Ta<sub>2</sub>Cs<sub>4</sub>S<sub>11</sub> in Pca2<sub>1</sub>, (012) slab; r²SCAN+rVV10; surface energy: 0.3 J/m²